Computed values

r2SCAN ΔSCF on r2SCAN+rVV10 geometries run on non-crystalline SiO2 carrying 4.1 OH per nm² of surface, C atom (in C6H16NSi; bonded to 3 H and C; one of 4 alike) of reacted SiH3(NiPr2) (split into C6H16NSi (on O) and H (on Si)), areal coverage of 0.69 per square nanometer (remark: not checked against measurements; one small patch, and a learned potential made the glass; the surface is metastable, as it has a lower form; other products may be lower) finished: C 1s BE shift (reference: C attached to C and 3 H in SiH3(NiPr2) vapor) = -0.16 eV
PBEsol ΔSCF on r2SCAN+rVV10 geometries run on AlN(0001) surface with three F atoms per four surface Al atoms, C atom (bonded to 3 H and Ga, and to Al of the surface; C-Ga 2.10 Å, C-surface Al 2.08 Å) of intact adsorbed GaMe3, areal coverage of 1.00 per square nanometer (remark: not checked against measurements; the slab has an unscreened polarization field; at best metastable, as a reacted form is lower; a bond of the surface opens) finished: C 1s core-level shift (CLS) referenced to C with 3 H and one Ga as bonded neighbors in the free TMGa molecule = 0.19 eV